Simulation summary

Compound  Symmetry  Functional  Partial DOS of Zr 4d states at EF per eV and Zr atom  Partial DOS of Ir 5d states at EF per eV and Ir atom
Zr7Ir3  P63mc  r2SCAN meta-GGA  0.89  0.24